Computed values

Crystal & Case & Theory & Remark & ΔE$_{B}$(F 1s) relative to Si-bonded F in SiF$_{4}$ gas [eV] \\
\hline
unpassivated silicon (100) in the p(2×2) tilted-dimer structure & F atom (bonded to Si of the surface) of reacted SiF4 (split into F3Si (on Si) and F (on Si)), θ = 0.85 nm⁻² & HSE06 ΔSCF on r2SCAN+rVV10 geometries & not checked against measurements; other products may be lower & -4.17 \\